Simulation summary

Sn2TeMoS8 (space group P3m1) by HSE06 (remark: doubtful: it includes the strain energy of another functional's geometry) → formation energy from the elements -0.05 eV/atom